compound; symmetry; functional; result
TlPuBr4; C2/m; r²SCAN+rVV10; "electron mass within layers 5.1 m_e; electron density of states mass 8.2 m_e; effective density of conduction states at 300 K 5.9e+20 per cm³; distance to the next conduction band of its spin 0.24 eV; distance to the conduction bottom of the other spin 1.67 eV; hole mass 50 m_e"
NaUO3Cl; P21/m; r²SCAN+rVV10; "electron mass within layers 6.6 m_e; electron density of states mass 25 m_e; effective density of conduction states at 300 K 3.1e+21 per cm³; distance to the next conduction band 0.00 eV; hole mass 5.0 m_e; hole mass within layers 3.3 m_e"
V2O3(SeO3)2; P21/c; r²SCAN+rVV10; "electron mass within layers 4.6 m_e; electron density of states mass 5.3 m_e; effective density of conduction states at 300 K 3.1e+20 per cm³; distance to the next conduction band 0.00 eV; hole mass 4.1 m_e; hole mass within layers 3.8 m_e"
TlBSe4; C2/c; r²SCAN+rVV10; "electron mass within layers 0.45 m_e; electron density of states mass 1.4 m_e; effective density of conduction states at 300 K 4e+19 per cm³; distance to the next conduction band 0.53 eV; hole mass 1.1 m_e; hole mass within layers 0.91 m_e"
NH8LiP2O8; P21/c; r²SCAN+rVV10; "electron mass within layers 0.52 m_e; electron density of states mass 0.52 m_e; effective density of conduction states at 300 K 9.5e+18 per cm³; distance to the next conduction band 0.88 eV; hole mass 27 m_e; hole mass within layers 48 m_e"
C4H5GdN2O7S; P21/c; r²SCAN+rVV10; "electron mass within layers 41 m_e; electron density of states mass 16 m_e; effective density of conduction states at 300 K 1.6e+21 per cm³; distance to the next conduction band of its spin 0.00 eV; distance to the conduction bottom of the other spin 0.09 eV; hole mass 2.6 m_e"